Calculated properties

clean (001) face of TiSi₂ in the C54 structure, surface Ti atom (bonded to 9 Si, and to N of the adsorbate; 2.1 Å below the adsorbate-free surface's top heavy atom) beside reacted NF3 (split into N (on Si and Ti), F (on Si) and 2 × F (on Ti)), at a coverage of 0.64/nm² | r2SCAN ΔSCF on r2SCAN+rVV10 geometries (remark: its lab check passed, but had no case like this; the thin slab distorts; the surface is metastable, as it has a lower form; other products may be lower) | Ti 2p3/2 binding energy shift relative to the substrate peak 0.30 eV | Ti 2p3/2 XPS shift due to initial-state effects, measured from the substrate's own peak 0.47 eV | final-state contribution to the Ti 2p3/2 core-level shift relative to the substrate peak -0.17 eV
bulk LiF crystal (space group Fm-3m), etch reaction LiF(s) + 2 PMe3(g) → LiF(PMe3)2(g) | HSE06-D3(BJ)//r2SCAN+rVV10 (remark: only r2SCAN+rVV10 has a lab check's verdict) | overall reaction energy, normalised to the number of atoms removed 1.69 eV
antipolar orthorhombic (Pbca) ZrO2 with Ti on 6.25% of the cation sites, clamped to the polar phase's (001) plane at 0% biaxial strain, in its own lowest orientation, one quasi-random Zr30Ti2O64 cell | DFT (PBEsol) (remark: not checked against measurements) | energy relative to the polar orthorhombic Pca2_1 film -7.1 meV per formula unit
reaction chain-C6* → 2 CCC* on Al/Rh-terminated RhAl(110), chain-C6: a chain of bare carbon atoms | harmonic transition-state theory on optB88-vdW//rev-vdW-DF2 (remark: the same calculation in rev-vdW-DF2 missed its lab check on barriers; a much lower path may exist) | log10 kf(200 °C) in s⁻¹ -11.8 | log10 kf(300 °C) in s⁻¹ -7.7 | log10 kf(400 °C) in s⁻¹ -4.8 | log10(k_rev/s⁻¹) at 300 °C, per site at unit coverages 7.9
Ti impurity at the Sigma 3 (111) symmetric tilt boundary about [1-10] in bcc Mo, 1 solute atom per 0.69 nm² | RPBE (remark: the same calculation in r2SCAN missed its lab check) | impurity segregation energy from substitutional solution in bulk molybdenum, energetically most favourable site (negative if bound) 0.13 eV
corundum (Al₂O₃), Ga_Al defect, charge +1, spin 1/2, about C1 symmetry, nucleus: Al with 6 O at 1.85 to 1.97 Å, 3.33 Å from the atom with the most spin | PBEsol on HSE06 geometries | Voronoi atomic spin population ρ 0.000 electrons
W (space group Im-3m), free-standing 1.75 nm thick (100) film, 11 atomic layers, 300 K, current along [011] | RPBE on rescaled r2SCAN geometries (remark: not checked against measurements) | Sharvin conductance per width GSh/W at a Fermi-level offset of -0.2 eV 16.9 G₀/nm | Sharvin conductance per width GSh/W at a Fermi-level offset of -0.1 eV 15.3 G₀/nm | Sharvin conductance per width GSh/W at a Fermi-level offset of +0.1 eV 15.4 G₀/nm | Sharvin conductance per width GSh/W at a Fermi-level offset of +0.2 eV 15.7 G₀/nm
Pd₂Si (space group P-62m, hexagonal), Si_Pd defect, 3g Wyckoff site of Pd | LAK + defect scattering theory (remark: not checked against measurements; the crystal distorts easily, so it may depend on the cell; may depend on the cell's size; may not be converged with the cell's size) | direction-averaged residual resistivity per atomic percent in the dilute limit 28.9 μΩ cm per at.%
amorphous InGaZnO4 of low density (5.53 g/cm³), H atom (neighbours Zn at 1.67 Å (which has 4 O), Zn at 1.72 Å (4 O); nearest O at 2.24 and 2.48 Å) with the most spin in its sphere at interstitial H (charge 0; as H on metal; nearest metals Zn at 1.7 Å, Zn at 1.7 Å, Ga at 3.0 Å, Zn at 3.3 Å and In at 3.4 Å) | LAK on r2SCAN geometries (remark: a learned potential made the glass; the structure isn't a minimum in HSE06; this form is never the stable one in HSE06) | ¹H isotropic hyperfine coupling constant 586 MHz | ¹H hyperfine interaction along the principal axis of weakest coupling 584 MHz | principal hyperfine parameter Aii of ¹H (second largest in magnitude) 585 MHz | largest-magnitude principal value of the ¹H hyperfine tensor 587 MHz
amorphous Ga2O3, Ga atom (bonded to 4 O and 1 H; to 5 O without the defect; 1.92 Å from the defect) at an O vacancy holding two H (charge +2; as one H on metal and a hydroxyl; the missing O was bonded to 3 Ga; nearest metals Ga at 1.8 Å, Ga at 1.9 Å, Ga at 2.2 Å, Ga at 2.8 Å and Ga at 2.9 Å) | HSE06 on r2SCAN geometries (remark: such values missed their lab check; a learned potential made the glass) | C_Q(⁷¹Ga) 8.7 MHz
amorphous indium gallium zinc oxide with an atomic ratio of In:Ga:Zn = 1:3:6, Zn atom (bonded to 4 O; 2.70 Å from the defect) at interstitial H (charge +1; as a hydroxyl; nearest metals Zn at 2.5 Å, Zn at 2.7 Å, In at 2.7 Å, Zn at 2.7 Å and Ga at 2.8 Å) | r2SCAN meta-GGA (remark: such values missed their lab check; a learned potential made the glass; includes a lasting rearrangement of the glass) | ⁶⁷Zn quadrupolar coupling constant C_Q -21.7 MHz | quadrupolar asymmetry 0.51
(3 NH₂ + 1 NH₃) per 4 top Al atoms on AlN(0001), acetylacetone (enol) adsorbed, cell footprint 1.00 nm² | r2SCAN+rVV10 (remark: the polar slab has an unscreened field) | closest-contact distance r_min from adsorbate H to surface H 2.29 angstrom | net Bader charge of the adsorbed molecule -0.01 e